{"compound": "bare W(110)", "system": "surface W atom (bonded to 10 W, and to As of the adsorbate; 0.1 Å above the adsorbate-free surface's top heavy atom) beside intact adsorbed AsH3, coverage 0.88 per nm²", "method": "r²SCAN ΔSCF on r²SCAN+rVV10 geometries", "remark": "its lab check passed, but had no case like this; at best metastable, as a reacted form is lower", "W 4f7/2 binding energy (referenced to the Fermi level, calibrated to one measured line) [eV]": 31.05, "W 4f7/2 chemical shift referenced to the substrate's own W 4f7/2 line [eV]": -0.34, "initial-state W 4f7/2 chemical shift referenced to the substrate signal [eV]": -0.21, "final-state relaxation term in BE(W 4f7/2) − BE(substrate W 4f7/2) [eV]": -0.13}
{"compound": "clean Co(0001)", "system": "W atom (bonded to 6 C, and to 2 Co of the surface) of intact adsorbed W(CO)6, coverage 1.19 per nm²", "method": "PBEsol ΔSCF on r²SCAN+rVV10 geometries", "remark": "its lab check passed, but had no case like this; its calibration, in a metal, may not carry over; at best metastable, as a reacted form is lower; less sure for a transition metal in a compound", "W 4f7/2 binding energy (referenced to the Fermi level, calibrated to one measured line) [eV]": 31.13}